First-principles data

Within DFT (PBE), YGaAl4N6 in Cm (remark: doubtful) is found to have a hole effective mass (harmonic mean over directions) of 3.304 m0.
Within optB88-vdW, AsSbSeTe<sub>2</sub> in #160 (remark: doubtful: the gap is so narrow that the bands may be inverted) is found to have a hole effective mass (harmonic mean over directions) of 0.139 m0.
potassium lanthanum titanium oxide (KLaTi<sub>2</sub>O<sub>6</sub>) in #38 ([100]–[001] shear strain: +3.38%) was studied in DFT (PBE) (remark: doubtful), where its hole effective mass (harmonic mean over directions) equals 1.305 m0.
Within optB88-vdW, Sr2HfSnO6 in C2/m (remark: doubtful) is found to have a hole effective mass (harmonic mean over directions) of 2.206 m0.
strontium lead titanium oxide (SrPbTi<sub>2</sub>O<sub>6</sub>) in #38 was studied in r2SCAN meta-GGA (remark: doubtful), where its hole effective mass (harmonic mean over directions) equals 0.992 m0.
A nanosheet of bismuth(III) chloride (+1.6% in-plane uniaxial strain perpendicular to the shortest lattice vector) was studied in DFT-LDA (remark: doubtful), where its hole effective mass (harmonic mean over directions) equals 2.843 m0.
potassium lanthanum tin oxide (KLaSn<sub>2</sub>O<sub>6</sub>) in #38 (under biaxial strain of -1% in the (010) plane) was studied in DFT (PBEsol) (remark: doubtful), where its hole effective mass (harmonic mean over directions) equals 1.905 m0.
InGa3Al2N6 in P3m1 was studied in PBE+D3, where its hole effective mass (harmonic mean over directions) equals 0.586 m0.
Within DFT (PBEsol), cesium potassium manganese fluoride (CsKMnF<sub>4</sub>) in #107 is found to have a hole effective mass (harmonic mean over directions) of 1.199 m0 and a largest local magnetic moment (spin contribution) of 4.443 μ_B.
Within DFT (PBE), ordered ZnSn<sub>0.5</sub>Ge<sub>0.5</sub>O<sub>3</sub> in #146 (under biaxial strain of +1.5% in the (0001) plane) is found to have a hole effective mass (harmonic mean over directions) of 3.487 m0, a total energy per atom referenced to zero strain of 5.503 meV atom⁻¹ and a mean in-plane stress σ<sub>∥</sub> (positive = tensile) of 5.356 GPa.
Within DFT (PBE), lanthanum lead titanium oxide (La<sub>2</sub>PbTiO<sub>6</sub>) in #148 (under biaxial strain of +1.2% in the (0001) plane) is found to have a hole effective mass (harmonic mean over directions) of 1.024 m0, a total energy per atom referenced to zero strain of 3.370 meV atom⁻¹ and a mean in-plane stress σ<sub>∥</sub> (positive = tensile) of 3.127 GPa.
Within PBE+D3(BJ), ordered GaSe<sub>0.25</sub>S<sub>0.75</sub> in #156 (under biaxial strain of +0.8% in the (0001) plane) is found to have a hole effective mass (harmonic mean over directions) of 0.329 m0, a total energy per atom referenced to zero strain of 0.937 meV atom⁻¹ and a mean in-plane stress σ<sub>∥</sub> (positive = tensile) of 0.980 GPa.
Within rev-vdW-DF2, ordered GeS<sub>0.25</sub>Se<sub>0.625</sub>Te<sub>0.125</sub> in #6 (+2% strain applied along the [100] axis) is found to have a hole effective mass (harmonic mean over directions) of 0.466 m0, a total energy per atom referenced to zero strain of 0.465 meV atom⁻¹ and a uniaxial stress (tension positive) of 0.358 GPa.
Within DFT (PBEsol), ScBN2 in P3m1 (on the lattice of AlBN2) is found to have a hole effective mass (harmonic mean over directions) of 0.968 m0.
Within r2SCAN meta-GGA, marcasite-type ruthenium diphosphide in #58 (+3% strain applied along the [100] axis) is found to have a hole effective mass (harmonic mean over directions) of 0.259 m0 and a uniaxial stress (tension positive) of 10.21 GPa.
Within AM05, cesium silver tantalum sulfide (Cs<sub>2</sub>AgTaS<sub>4</sub>) in #70 is found to have a hole effective mass (harmonic mean over directions) of 1.695 m0.